Calculated properties

| formula | system | theory | remark | Al 2p3/2 relative binding energy (substrate line set to zero) [eV] | initial-state term of ΔEB(Al 2p3/2) relative to the substrate line [eV] | relaxation contribution to the Al 2p3/2 chemical shift with respect to the substrate peak [eV] |
|---|---|---|---|---|---|---|
| amorphous Al2O3 surface at a coverage of 7.2 F atoms per nm² | Al atom (bonded to 2 C, and to F of the surface) of intact adsorbed AlMe3, adsorption density 0.90 nm⁻² | r2SCAN ΔSCF on r2SCAN+rVV10 geometries | its lab check passed, but had no case like this; one small patch, and a learned potential made the glass; the surface is metastable, as it has a lower form; partly dissociated, with a bond stretched by over 18%; at best metastable, as a reacted form is lower; a bond of the surface opens | -0.53 | -0.70 | 0.17 |